With AM05, we obtain for the point defect Vac_As^{0} (5-fold site) in Hf2GeAs3 in P-4m2 (24 atoms per supercell, pure elements as reference) (remark: doubtful: it includes the strain energy of another functional's geometry) a formation enthalpy of 2.69 eV.
Calculations on the point defect Vac_S^{0} (site 3 of 3) in In7GaSe5S3 in P3m1 (48 atoms per supercell, pure elements as reference) with rVV10 yield a formation enthalpy of 2.42 eV.
Calculations on the point defect Co_Ru^{0} (next to 3 Co and 9 Ru) in Ru3Co in P-6m2 (cobalt-rich, 36 atoms/cell) with PBEsol yield a formation enthalpy of 0.31 eV.
Calculations on the point defect Va_Ti^{0} (next to 10 Si) in Ti3VGeSi7 in P2 (36 atoms per supercell, pure elements as reference) with r2SCAN yield a formation enthalpy of 3.99 eV.